{"formula": "Rb₂Ni₃S₄", "sg": "Fmmm, No. 69", "case": "temperature: 600, doping: 21", "xc": "r2SCAN with spin-orbit coupling", "electron conductivity effective mass at n = 10²¹ cm⁻³ and 600 K [mₑ]": 1.78, "(S²σ)_max for electron doping (CRTA, τ = 10 fs, T = 600 K) [μW/(cm K²)]": 38.2, "maximum n-type power factor along the best axis at 600 K (τ = 10 fs) [μW/(cm K²)]": 44.5, "hole conductivity effective mass at p = 10²¹ cm⁻³ and 600 K [mₑ]": 6.38, "power factor S²σ at optimal hole doping at 600 K for a relaxation time of 10 fs [μW/(cm K²)]": 12.5, "doping-optimized p-type power factor along the most favorable axis at 600 K for a 10 fs scattering time [μW/(cm K²)]": 20.2}
{"formula": "La₂IrIn₈", "sg": "P4/mmm, No. 123", "xc": "DFT-r2SCAN", "magnetization M [μB/atom]": 0.00}
{"formula": "HgCd(SeCN)₄", "sg": "I4̄, No. 82", "xc": "r2SCAN, of the electrons alone, at long wavelengths", "n": 1.892, "birefringence Δn": 0.137}
{"formula": "CoNiP", "sg": "P4/nmm, No. 129", "xc": "DFT-PBEsol", "resistivity of a square wire of width 8 nm at 300 K [uOhm cm]": 53.1}
{"formula": "CaMg4Pd", "sg": "Cmcm", "xc": "r2SCAN, for the best-conducting or the mean polarisation", "lowest plasmon energy (best-conducting or mean polarization) [eV]": 9.86}
{"formula": "Li₂Ge₂VB₃O₁₂", "sg": "I4̄, No. 82", "xc": "DFT-r2SCAN", "cell volume per atom [Å³ per atom]": 10.8}
{"formula": "Bi2TaSbO8", "sg": "P-1", "xc": "DFT-HSE06", "ΔEf [eV atom⁻¹]": -1.80}
{"formula": "Tc₄CoAl₂Ge", "sg": "P4/mmm, No. 123", "xc": "DFT-r2SCAN", "computed bandgap energy [eV]": 0.00}